First-principles data

We ran RPBE-D3(0) on r2SCAN+rVV10 geometries on one NO molecule on suspended single-layer hexagonal BN with a 10-atom vacancy of two fused hexagonal rings, each of the 8 rim atoms bearing one H (the relaxed defect's two sides differ, and one is called the upper) (remark: r2SCAN+rVV10 missed its lab check on the few such cases measured; partly strain, at r2SCAN+rVV10's lattice constant) and found that its barrier to pass through the sheet from its deepest physisorption well is 0.062 eV.